Simulation summary

Compound  Symmetry  Case  Theory  Remark  Result
zinc blende GaAs  -  v<sub>As</sub>-Cu<sub>Ga</sub> complex, in the q = +1 charge state  DFT (r2SCAN)  such values missed their lab check; one k-point can split like atoms by about 0.3 eV  initial-state As 3d BE shift vs. the perfect crystal (avg. of 3 atoms, 2.9 Å from defect center) -0.30 eV; initial-state As 3d BE shift vs. the perfect crystal (avg. of 2 atoms, 4.3 Å from defect center) 0.39 eV; initial-state As 3d BE shift vs. the perfect crystal (avg. of 3 atoms, 5.3 Å from defect center) 0.48 eV
CuAu-I ordered InGaAs2  P-4m2  Ir on Ga's site, In and Ga in alternate (001) planes (the real alloy is mostly random), charge +2  DFT (r2SCAN)  such values missed their lab check; one k-point can split like atoms by about 0.3 eV  initial-state As 3d BE shift vs. the perfect crystal (avg. of 4 atoms, 2.4 Å from defect center) 0.85 eV